Computed values

According to r2SCAN+rVV10, a Si dangling bond (backed by three Si, a centre of the Pb family) near the interface of SiO2 on Si(110) (0.7 Å into the Si from interface 2, total charge 0, reaction: Si• + HF → Si-F + H) (remark: one path at one site in one model; the released atom ends up bonded, not free; an end point may not be fully relaxed; the path dips below its start; not checked against measurements) has a ΔE = E$_{final}$ − E$_{initial}$ of -0.36 eV.